crystal, space group, system, functional, result
ZnCuPt2, "P4/mmm, tetragonal", "point defect Li_Cu, sublattice concentration 1/8", MACE-MPA-0 (machine-learned potential), substitutional energy -0.8 eV
orthorhombic EuF3, -, -, MVS, largest local spin magnetic moment μ_spin 5.846 Bohr magnetons
La2Pt4ZnGa3, P-4m2, "neutral La-on-Ga antisite (5-fold site), 30-atom cell, from the pure elements", PET-OMAD-S (machine-learned potential), ΔEf 0.9 eV
CoTeS, "P3m1, trigonal", "sheet, 2 ML", DFT (LDA), DOS near EF (about ±0.2 eV) 0.577 states/eV per atom
SnGeSe2, -, "point defect Bi_Se (next to 2 Ge and 1 Sn) in a sheet, sublattice concentration 1/16", DFT-PBEsol, unit cell dimension a 4.144 Å; lattice parameter b 8.215 Å; geometric thickness (center to center of the outermost atoms) 3.377 Å; per-atom area change ΔA/A0 -0.157 %
L12 Fe3Ge, -, "(3 1 1) face, t_film = 6.5 Å", DFT-PBEsol, magnetization M 1.7 Bohr magnetons per atom
Cu2ScSi2, "I4/mmm, tetragonal", "point defect Ti_Sc, sublattice concentration 1/5", DFT-PBEsol, DOS near EF (about ±0.4 eV) 0.264 states/eV per atom
RhRuSrP2, "I-4m2, tetragonal", "(1 0 0) face, t_film = 3.9 Å", DFT (LDA), calculated band gap Eg 0.0 eV